Simulation summary

Task: estimate the r²SCAN result for LaCu4Ga (Cmmm).
Answer: mass of S taken up in step 1 relative to initial sample mass 2.1 %

Task: estimate the r²SCAN result for BeCu7 (#225).
Answer: mass of S taken up in step 1 relative to initial sample mass 7.1 %

Task: estimate the r²SCAN result for PdNi7 (#225).
Answer: mass of S taken up in step 1 relative to initial sample mass 27.5 %